TiInF6 [R-3m] by optPBE-vdW → magnetic moment 0.00 μ_B/atom
WCo4Ga3 [P4/mmm] by DFT (PBEsol) → mass per unit volume 11.13 g/cm³, average distance from each atom to its closest neighbor 2.470 angstrom, lattice parameter a 2.743 angstrom, lattice parameter c 12.47 angstrom, mean W-site bond distance (CN = 8) 2.604 angstrom
Al3In3P2N3Sb [Pmm2], +1% biaxial strain in (100), no Poisson relaxation by hybrid DFT (HSE06) → calculated energy band gap 0.00 eV
HfZrCN [P4mm] by PET-OMat-S (machine-learned potential) → volume 12.4 Å3/atom
Cs2KSnOF5 [I4mm] by hybrid DFT (HSE06) → calculated direct band gap 4.713 eV
C2N2O6S2 [C2/c], P = 4.5 GPa by r²SCAN+D3(BJ)-ATM → volume 10.9 Å3/atom
CrCl3 [Pm-3m] by DFT (r2SCAN) (remark: not the ground state) → mass per unit volume 2.532 g/cm³, average distance from each atom to its closest neighbor 2.350 angstrom, lattice parameter a 4.700 angstrom, mean Cr-site bond distance (CN = 6) 2.350 angstrom [lab value: CrCl3 (hexagonal): density 2.87 g/cm³ (298 K)]
W3MoO12 [Pmm2], +1% biaxial strain in the (010) plane, other dimensions held by DFT (r2SCAN) (remark: doubtful) → reciprocal of the direction-averaged inverse hole effective mass 1.624 m_e
TiMo3 [Immm] by AM05 → mean density of states in a window of roughly ±0.2 eV centred on EF 0.666 states/eV per atom, mean carrier speed at the Fermi energy 5.084 10⁵ m/s
TaPd6Sb [P4/mmm] by optB86b-vdW → mean density of states in a window of roughly ±0.2 eV centred on EF 0.587 states/eV per atom
TaW2Cu [Fm-3m] by DFT (LDA) (remark: doubtful) → mean carrier speed at the Fermi energy 2.546 10⁵ m/s
Sr2YBiO2Te3 [Cm] by DFT (PBEsol) → electron effective mass m* 0.59 m_e